Simulation summary

LDA gives a (10-11)-oriented film of Ta2W3Mo2 (thickness ≈ 11 Å, indices referred to the ordered cell, Ti substituted for the outermost Ta) a near-Fermi-level density of states (DOS, window half-width ≈ 0.2 eV) of 0.773 states/eV per atom.

r2SCAN gives the (100) surface of YVGe in P4/nmm (9.6 Å film) (remark: doubtful) a near-Fermi-level density of states (DOS, window half-width ≈ 0.2 eV) of 0.667 states/eV per atom, a spin polarization ratio near the Fermi energy of 0.11 % and a maximum local spin moment of 1.804 μ_B.

HSE06 gives tetragonal CaScAu4 in P4/mmm a near-Fermi-level density of states (DOS, window half-width ≈ 0.2 eV) of 0.391 states/eV per atom.

LDA gives theta-CuGa2 a near-Fermi-level density of states (DOS, window half-width ≈ 0.2 eV) of 0.243 states/eV per atom and an average band velocity magnitude at E_F of 11.58 10⁵ m/s.

PBEsol predicts that a (0001)-oriented film of Sc4Ir2Si (thickness ≈ 15 Å, indices referred to the ordered cell, Y substituted for the outermost Sc) has a near-Fermi-level density of states (DOS, window half-width ≈ 0.2 eV) of 0.526 states/eV per atom.

r2SCAN gives hexagonal LiC6(10-10) in P6/mmm (3.7 Å thick) a near-Fermi-level density of states (DOS, window half-width ≈ 0.2 eV) of 0.169 states/eV per atom.

r2SCAN gives tetragonal ZrPd4Zn5(110) in P4/mmm (4.3 Å thick) (remark: doubtful) a near-Fermi-level density of states (DOS, window half-width ≈ 0.2 eV) of 0.587 states/eV per atom.

HSEsol gives orthorhombic CaAuZn2(001) in Cmcm (10.2 Å thick) (remark: doubtful) a near-Fermi-level density of states (DOS, window half-width ≈ 0.2 eV) of 0.371 states/eV per atom.

SG4 gives tetragonal Ti2Ag(101) in I4/mmm (14.1 Å thick) a near-Fermi-level density of states (DOS, window half-width ≈ 0.2 eV) of 0.995 states/eV per atom.

r2SCAN predicts that trigonal SrMgAg2Zn2(11-20) in P-3m1 (9.0 Å thick) (remark: doubtful) has a near-Fermi-level density of states (DOS, window half-width ≈ 0.2 eV) of 0.476 states/eV per atom.

PBEsol gives hexagonal Ti2CSb(11-20) in P63/mmc (8.0 Å thick) (remark: doubtful) a near-Fermi-level density of states (DOS, window half-width ≈ 0.2 eV) of 0.629 states/eV per atom.

LDA gives a 2D sheet of orthorhombic CoTeBr in Pmmn (thickness 1 layer) a near-Fermi-level density of states (DOS, window half-width ≈ 0.2 eV) of 0.540 states/eV per atom and a maximum local spin moment of 0.000 μ_B.

r2SCAN gives the (001) surface plane of linzhiite (FeSi2) (10.2 Å thick) a near-Fermi-level density of states (DOS, window half-width ≈ 0.2 eV) of 0.452 states/eV per atom.

PBEsol predicts that tetragonal Co3Pt(100) in I4/mmm (9.0 Å thick) has a near-Fermi-level density of states (DOS, window half-width ≈ 0.2 eV) of 1.288 states/eV per atom, a spin polarization ratio near the Fermi energy of -78.13 % and a maximum local spin moment of 1.959 μ_B.

BLYP gives a (110)-oriented film of Zr3Se (thickness ~8 Å, Hf replacing the outermost Zr atoms) a near-Fermi-level density of states (DOS, window half-width ≈ 0.2 eV) of 1.193 states/eV per atom.

PBEsol predicts that cubic SrTl(110) in Pm-3m (11.4 Å thick) has a near-Fermi-level density of states (DOS, window half-width ≈ 0.2 eV) of 0.704 states/eV per atom.

PBEsol predicts that orthorhombic IrB2 in Pmmn has a near-Fermi-level density of states (DOS, window half-width ≈ 0.2 eV) of 0.271 states/eV per atom.

rVV10 predicts that a 2D sheet of monoclinic HfSbS4 in C2/m (thickness 1 layer) has a near-Fermi-level density of states (DOS, window half-width ≈ 0.2 eV) of 0.345 states/eV per atom.

PBEsol gives the (100) surface of RuRh2Pt in I-4m2 (9.5 Å film) (remark: doubtful) a near-Fermi-level density of states (DOS, window half-width ≈ 0.2 eV) of 1.465 states/eV per atom.

r2SCAN gives tetragonal Nb3W2Mo(110) in P4mm (6.8 Å thick) a near-Fermi-level density of states (DOS, window half-width ≈ 0.2 eV) of 1.073 states/eV per atom.

r2SCAN gives VTe4 in P4/nbm a near-Fermi-level density of states (DOS, window half-width ≈ 0.2 eV) of 0.162 states/eV per atom, a spin polarization ratio near the Fermi energy of 34.28 % and a maximum local spin moment of 1.791 μ_B.

r2SCAN+SOC gives tetragonal CaY8 in I4/mmm a near-Fermi-level density of states (DOS, window half-width ≈ 0.2 eV) of 1.744 states/eV per atom.

optPBE-vdW predicts that orthorhombic La3AuAg3 in Imm2 has a near-Fermi-level density of states (DOS, window half-width ≈ 0.2 eV) of 0.965 states/eV per atom.

PBEsol gives a (110)-oriented film of BaGa2Al4 (thickness: approx. 9 Å, indexing: ordered cell) (remark: doubtful) a near-Fermi-level density of states (DOS, window half-width ≈ 0.2 eV) of 0.380 states/eV per atom.

PBEsol predicts that orthorhombic Sc2ZrN3(001) in Immm (19.1 Å thick) has a near-Fermi-level density of states (DOS, window half-width ≈ 0.2 eV) of 0.219 states/eV per atom.

HSE06 predicts that rhombohedral MgLaPt4Al2(11-20) in R-3m (8.6 Å thick) has a near-Fermi-level density of states (DOS, window half-width ≈ 0.2 eV) of 0.345 states/eV per atom.

PBEsol predicts that orthorhombic Pd6Au5Al(001) in Immm (6.2 Å thick) has a near-Fermi-level density of states (DOS, window half-width ≈ 0.2 eV) of 0.546 states/eV per atom.

HISS predicts that monoclinic WTaAs3(100) in C2/m (11.0 Å thick) has a near-Fermi-level density of states (DOS, window half-width ≈ 0.2 eV) of 0.388 states/eV per atom.

r2SCAN gives tetragonal TiAu2Cu in P4/mmm a near-Fermi-level density of states (DOS, window half-width ≈ 0.2 eV) of 0.484 states/eV per atom, an average band velocity magnitude at E_F of 5.358 10⁵ m/s, a spin polarization ratio near the Fermi energy of 26.40 % and a maximum local spin moment of 0.732 μ_B.

HSE06 predicts that a (10-10)-oriented film of PdAuSb2 (around 15 Å in thickness) has a near-Fermi-level density of states (DOS, window half-width ≈ 0.2 eV) of 0.374 states/eV per atom.

TM predicts that cubic ZrAgZn2 in Fm-3m has a near-Fermi-level density of states (DOS, window half-width ≈ 0.2 eV) of 0.450 states/eV per atom and an average band velocity magnitude at E_F of 5.109 10⁵ m/s.

HISS predicts that a (001)-oriented film of AuCuIn (thickness ≈ 14 Å, indices referred to the ordered cell, Pd substituted for the outermost In) (remark: doubtful) has a near-Fermi-level density of states (DOS, window half-width ≈ 0.2 eV) of 0.285 states/eV per atom.